Within r²SCAN+rVV10, the ligand transfer F* + AlCl3 → Cl* + AlFCl2, which hands Cl to a top Hf atom (originally bonded to 5 F and 1 O) on a-HfO2 surface, F surface density 6.7 nm⁻² (1.19 nm² cell) (remark: one patch of a glass that a learned potential made; the surface is metastable, as it has a lower form) is found to have a new chlorine–hafnium bond length in the product of 2.35 Å.